Computed values

Q: What does ωB97X-D3(BJ) give for the gas-phase ligand exchange ScCl3 + In(CH3)3 → Sc(CH3)Cl2 + In(CH3)2Cl?
A: The Sc-Cl distance (reacting bond in the first reactant) is 2.27 Å, the Sc-Cl Mayer bond order (reacting bond in the first reactant) is 1.09, the Hirshfeld charge on the Sc in the first reactant is 0.70 e, the In-C distance (reacting bond in the second reactant) is 2.15 Å, the In-C Mayer bond order (reacting bond in the second reactant) is 1.03 and the Hirshfeld charge on the In in the second reactant is 0.60 e.